First-principles data

When an O atom (bonded to 1 In and 2 Ga; 3.22 Å from the defect) at an O vacancy (charge 0; the missing O was bonded to 3 In; nearest metals In at 1.9 Å, In at 2.0 Å, In at 2.1 Å, Zn at 2.9 Å and Ga at 3.4 Å) in a-InGaZnO4 model prepared by cooling at 3 K/ps is calculated with HSE06 on r2SCAN geometries (remark: such values missed their lab check; a learned potential made the glass), the quadrupole coupling C_Q of ¹⁷O is 5.53 MHz.